| crystal | symmetry | case | functional | remark | result |
|---|---|---|---|---|---|
| MgHfPtZn | F-43m | - | PET-OMAD-S (machine-learned potential) | - | lowest optical phonon at the zone centre (negative if imaginary) 92.64 cm⁻¹ |
| CsAgZrF6 | P312 | neutral F interstitial, 27-atom cell | r2SCANh | - | calculated widest gap near the Fermi level 3.495 eV; calculated gap between filled and empty levels 1.689 eV; net spin moment of the cell 1 μB; largest spin moment on one atom 0.609 μB |
| Ba4HfZrO8 | Cmmm | - | SevenNet-l3i5 (machine-learned potential) | - | bulk modulus 108 GPa |
| CrIrGa2 | Fm-3m | Ru on the Ir site, substitution level 1/8 | DFT (r2SCAN) | - | substitution energy 0.0 eV |
| Sc4AgZn2In | R-3m | Hg on the Zn site, substitution level 1/8 | hybrid DFT (HSE06) | - | density of states within about 0.4 eV of the Fermi level 0.539 states/eV per atom |
| cobalt monotelluride (CoTe) | P4/nmm | Cl on the Te site, substitution level 1/16 | r2SCAN+rVV10+SOC | doubtful: it includes the strain energy of another functional's geometry | substitution energy 0.2 eV |
| BaTi2AlO6 | Cm | neutral F interstitial, 30-atom cell, from the pure elements | DFT (PBEsol) | - | formation energy -1.5 eV |
| Mg3Pd12Ga | P4/mmm | Cu on the Pd site (site 4 of 5), substitution level 1/24 | DFT (PBEsol) | - | lattice constant a 3.893 Å; lattice constant c 15.50 Å; mean distance from the doped site to its 12 nearest neighbours 2.739 Å; change in volume per atom -0.571 % |